First-principles data

| crystal | symmetry | functional | enthalpy of mixing ΔH_mix from the R3m end members RbAu₃Si and RbAu₃Ge [meV atom⁻¹] |
|---|---|---|---|
| Rb2Au6SiGe | R3m | LDA | -1.366 |